DFT results

compound & case & theory & remark & angle between the chain axis and the surface normal [deg] \\
\hline
pristine Cu$_{2}$O(111) & ordered monolayer of the carboxylic acid C19H38O2 (R-COOH → RCOO* + H*, R = octadecyl, H* on a surface anion), packing density 3.23 molecules/nm², 1 per supercell & rev-vdW-DF2 & this kind of calculation missed its lab check; such tilts were far too large; a non-stoichiometric surface may be more stable; protons moved, so the layer isn't quite the equation's product; includes a rearrangement of the surface & 52 \\
bare monoclinic WO3(001) & ordered monolayer of the alcohol C12H26O (R-OH → RO* + H*, R = dodecyl, H* on a surface anion), 1.84 molecules per nm², 1 per cell & rev-vdW-DF2 & this kind of calculation missed its lab check; such tilts were far too large; protons moved, so the layer isn't quite the equation's product & 70 \\
clean α-Al$_{2}$O$_{3}$(0001) surface & ordered monolayer of the amine C12H27N (R-NH2 → RNH2*, R = dodecyl), packing density 2.56 molecules/nm², 1 per supercell & rev-vdW-DF2 & this kind of calculation missed its lab check; such tilts were far too large & 64 \\
clean ruthenium (0001) surface & ordered monolayer of the amine C4H11N (R-NH2 → RNH2*, R = butyl), packing density 5.29 molecules/nm², 1 per supercell & rev-vdW-DF2 & this kind of calculation missed its lab check; such tilts were far too large & 6 \\
bare Cu(111) & ordered monolayer of the amine C18H39N (R-NH2 → RNH2*, R = octadecyl), 3.64 molecules per nm², 1 per cell & rev-vdW-DF2 & this kind of calculation missed its lab check; such tilts were far too large & 53 \\
clean molybdenum (110) surface & ordered monolayer of the carboxylic acid C5H10O2 (R-COOH → RCOO* + ½ H2, R = butyl), packing density 3.58 molecules/nm², 1 per supercell & rev-vdW-DF2 & this kind of calculation missed its lab check; such tilts were far too large; a carboxylate has bent over, and binds through its carbon too & 58 \\
clean tungsten (110) surface & ordered monolayer of the phosphonic acid C11H25O4P (R-PO(OH)2 → RPO3H* + ½ H2, R = 11-hydroxyundecyl), packing density 3.54 molecules/nm², 1 per supercell & rev-vdW-DF2 & this kind of calculation missed its lab check; such tilts were far too large & 51 \\
bare Ta(110) & ordered monolayer of the phosphonic acid C8H19O3P (R-PO(OH)2 → RPO3H* + ½ H2, R = octyl), 4.35 molecules per nm², 1 per cell & rev-vdW-DF2 & this kind of calculation missed its lab check; such tilts were far too large & 37 \\
clean cobalt (0001) surface & ordered monolayer of the thiol C4H10S (R-SH → RS* + ½ H2, R = butyl), packing density 3.81 molecules/nm², 1 per supercell & rev-vdW-DF2 & this kind of calculation missed its lab check; such tilts were far too large & 59 \\
α-cristobalite SiO2(101) with 4.9 single silanols per nm² & ordered monolayer of the silanetriol C6H8O3Si (O-H* + R-Si(OH)3 → O-Si(OH)2R* + H2O, R = phenyl), 2.45 molecules per nm², 1 per cell & rev-vdW-DF2 & this kind of calculation missed its lab check; such tilts were far too large; the silanes aren't cross-linked & 75 \\
bare wurtzite ZnO(10-10) & ordered monolayer of the phosphonic acid C4H11O3P (R-PO(OH)2 → RPO3H* + H*, R = butyl, H* on a surface anion), packing density 2.98 molecules/nm², 1 per supercell & rev-vdW-DF2 & this kind of calculation missed its lab check; such tilts were far too large & 64 \\
bare m-HfO$_{2}$($\bar{1}$11) surface & ordered monolayer of the sulfonic acid C10H5F17O3S (R-SO3H → RSO3* + H*, R = 1H,1H,2H,2H-perfluorodecyl, H* on a surface anion), packing density 2.29 molecules/nm², 1 per supercell & rev-vdW-DF2 & this kind of calculation missed its lab check; such tilts were far too large & 53 \\